Calculated properties

- rhombohedral graphite (carbon), +3.38% [1-100]/[11-20] shear strain: optB88-vdW (remark: without LO-TO splitting) top zone-centre optical mode 1575 cm⁻¹ [experimental value: unstrained C (diamond, Fd-3m): highest zone-centre phonon = 1332 cm⁻¹ (single crystal, Raman)]
- Cd3Pb2STe4 [R3m]: DFT-PBEsol formation energy -0.3 eV atom⁻¹